Simulation summary

| compound | space group | system | functional | total spin magnetic moment of the cell [μB] | maximum local spin moment [μB] |
|---|---|---|---|---|---|
| SnF4 | I4/mmm | Al substituting for Sn, 1 in 5 | r²SCAN+D3(BJ)-ATM | 1 | 0.258 |
| sulvanite-type Cu3TaS4 | P-43m | neutral S-on-Cu antisite, 32-atom cell | GGA-PBE | 0.997 | 0.178 |